Computed values

Task: estimate the r2SCAN result for Sr2PdGe (space group Amm2).
Answer: DOS at the Fermi level 0.51 per eV per atom